Simulation summary

Within HSE06-D3(BJ)//r2SCAN+rVV10, the reaction Al* + 3 F* + 3 Ga(NMe2)3(g) → Al vacancy + Al(NMe2)3(g) + 3 GaF(NMe2)2(g) at a top Al atom (originally bonded to 5 F) on amorphous AlF3 (1.39 nm² cell) (remark: r2SCAN+rVV10 missed its lab check on which materials etch; one site of one small amorphous model) is found to have an energy of the overall reaction per atom removed of 4.86 eV.

As on N's site in beta-Si3N4 (P63/m) (charge -3, spin 1/2, on the N site with 3 Si at a mean 1.74 Å, about C1 symmetry, nucleus: Si with 3 N at 1.80 to 1.98 Å and 1 As at 2.28 Å, 2.28 Å from the atom with the most spin) was studied in HSE06 (remark: this charge is never the stable one; the isotropic part lacks core polarization), where its smallest-magnitude principal value of the ²⁹Si hyperfine tensor equals -141 MHz, its ²⁹Si hyperfine parameter A<sub>2</sub> (principal values ordered by magnitude) equals -146 MHz and its silicon-29 hyperfine interaction along the principal axis of strongest coupling equals -183 MHz.

Within r²SCAN, an unsupported 1.43-nm-thick nanosheet with (111) faces, made of Au (gold) (Fm-3m, cubic) (d = 6 ML, current parallel to [1-21], T = 300 K) (remark: not checked against measurements) is found to have a ballistic conductance per width G/W at -0.2 eV relative to the Fermi level of 15.2 G₀/nm, a ballistic conductance per width G/W at -0.1 eV relative to the Fermi level of 15.5 G₀/nm, a ballistic conductance per width G/W at +0.1 eV relative to the Fermi level of 15.6 G₀/nm and a ballistic conductance per width G/W at +0.2 eV relative to the Fermi level of 15.8 G₀/nm.

HBr adsorbed on amorphous HfO2 with 6.7 OH per nm² (coverage 0.84 per nm², reacted: split into Br (unbound) and H (on O), 1 Br-H bond opened) was studied in rev-vdW-DF2//r2SCAN+rVV10 (remark: not checked against measurements; one small patch, and a learned potential made the glass; other products may be lower), where its adsorption energy of the reacted state relative to the gas-phase molecule (negative if exothermic) equals -1.29 eV.

The band of the Si-N stretch of NH2 bonded to Si (mixed with the motion of the slab's own bonds; 4 modes per cell) on Si(100)-(2×1), with one NH2 and one H on each dimer, and every NH2 on the same side of the row (1.2 nm² cell) was studied in rev-vdW-DF2, where its harmonic band position averaged over modes with intensities as weights equals 788 cm-1.

Within a collision-limit estimate on r2SCAN-D4//PBE0-D3(BJ), the gas-phase reaction TaH2 → TaH + H (remark: not checked against measurements; spin-orbit coupling is treated only roughly; a ground state's spin is unsure) is found to have an upper limit of log10 k∞ (k∞ in s⁻¹) at 200 °C of -19.0, an upper limit of log10 k∞ (k∞ in s⁻¹) at 300 °C of -13.1 and an upper limit of log10 k∞ (k∞ in s⁻¹) at 400 °C of -8.9.

B at the [1-10]-tilt Σ3 (111) symmetric grain boundary in bcc W (at interstitial sites, 2.87 atoms nm⁻² of solute) was studied in r2SCAN + Landauer transport (remark: this method missed its lab check on pure metals' clean boundaries; may not be converged), where its added area-specific resistance vs. the undoped boundary equals -0.080 fΩ m², its Sharvin-corrected specific resistance equals 1.39 fΩ m², its average reflection probability R equals 53.9 % and its G/A (Landauer) equals 0.3886 ×10¹⁵ S/m².

the reaction Ru(Me-amd)(CO)* → Ru(CO)* + Me-amd* on Ru(10-11) (Me-amd: N,N'-dimethylacetamidinate) was studied in harmonic transition-state theory on RPBE//rev-vdW-DF2 (remark: close to its periodic image, so may depend on the cell's size), where its log₁₀ of the forward rate constant k<sub>f</sub> (s⁻¹) at 200 °C equals 13.0, its log₁₀ of the forward rate constant k<sub>f</sub> (s⁻¹) at 300 °C equals 13.1 and its log₁₀ of the forward rate constant k<sub>f</sub> (s⁻¹) at 400 °C equals 13.1.

Within PBEsol + transition-state theory with r2SCAN vibrations, the Sc adatom on Al-terminated L12 Al3Sc(210) (ideal cut, lowest-energy termination) (remark: the same calculation in r2SCAN missed its lab check on pure metals' adatoms; uses lower magnetic states in which it wasn't relaxed; this ideal face wouldn't be stable in equilibrium) is found to have a log10 D of the defect itself, not weighted by its concentration, in cm²/s at 300 °C along [001] of -9.0.

Mg diffusing interstitially in 3C-silicon carbide (path: the lowest for long-range travel, charge +2) was studied in r²SCAN (remark: not checked against measurements), where its energy barrier to migration with the cell volume changed hydrostatically by -1.5% equals 2.628 eV, its energy barrier to migration with the cell volume changed hydrostatically by +1.5% equals 2.560 eV, its migration energy at -2% biaxial strain in the (001) plane for the most favorable orientation equals 2.639 eV, its migration energy at +2% biaxial strain in the (001) plane for the most favorable orientation equals 2.517 eV, its minimum hopping barrier among orientations at ε = -1% under uniaxial stress σ ∥ [110] equals 2.543 eV and its minimum hopping barrier among orientations at ε = +1% under uniaxial stress σ ∥ [110] equals 2.514 eV.

As on In's site in InAl7N8 (Cm) (an ordered alloy) was studied in r2SCAN with HSE06 band edges, where its zero-phonon line for hole capture in charge state 0 equals 3.09 eV, its E<sub>rel</sub> (h⁺ capture at q = 0) equals 1.34 eV, its average phonon energy ⟨ħω⟩ for hole trapping at a defect of charge 0 equals 57 meV, its lower limit on the Huang–Rhys factor for hole capture by a center of charge 0 equals 23.6, its classical barrier ΔE<sub>b</sub> for non-radiative hole capture in the 0 charge state equals 0.58 eV and its emission linewidth at 300 K for hole capture by the 0 charge state equals 0.73 eV.

the dissociation of HfS<sub>2</sub> into HfS and S in the gas phase was studied in B2GP-PLYP-D3(BJ)//ωB97X-D3(BJ) (remark: not checked against measurements), where its bond strength (BDE, 0 K) equals 4.59 eV.

An O atom (bonded to 3 In and 1 Ga; 3.93 Å from the defect) at an O vacancy holding one H (charge -1; as H on metal; the missing O was bonded to 2 In and 2 Zn; nearest metals Ga at 1.6 Å, In at 1.6 Å, Zn at 2.1 Å, Ga at 3.2 Å and Zn at 3.4 Å) in a-In–Ga–Zn–O with cation ratio In:Ga:Zn = 3:1:1 was studied in LAK on r2SCAN geometries (remark: such values missed their lab check; a learned potential made the glass; it may ionize in a larger cell; metals trap two of the electrons, and in HSE06 such forms are almost never as stable as charge +1), where its electric quadrupole coupling constant C_Q of the O-17 nucleus equals 1.49 MHz.

An In atom (bonded to 5 O; 3.55 Å from the defect) at interstitial H (charge -1; as H on metal; nearest metals Zn at 1.8 Å, In at 1.9 Å, Zn at 2.4 Å, In at 3.3 Å and Zn at 3.4 Å) in amorphous In-Ga-Zn oxide (In:Ga:Zn = 2:1:2) was studied in HSE06 on r2SCAN geometries (remark: such values missed their lab check, which had only other elements; a learned potential made the glass; usually not the lowest form at this charge), where its ¹¹⁵In nuclear quadrupole coupling constant (C_Q) equals 222 MHz.

Within PBEsol on HSE06 geometries, O on N's site next to a vacancy of Al in wurtzite AlN (P63mc) (charge 0, spin 1, about Cs symmetry, nucleus: Al with 4 N at 1.82 to 1.92 Å, 3.14 Å from the atom with the most spin, mean of 2 alike) is found to have a quadrupole coupling constant C<sub>Q</sub>(²⁷Al) of -5.95 MHz and a net spin within the atom's Voronoi cell of 0.001 electrons.

gaseous SiHFCl2 (name: dichlorofluorosilane) was studied in ωB97M-V//ωB97X-D3(BJ), where its vertical IE equals 12.20 eV, its IP_ad equals 11.54 eV and its adiabatic electron affinity (AEA) equals 0.24 eV.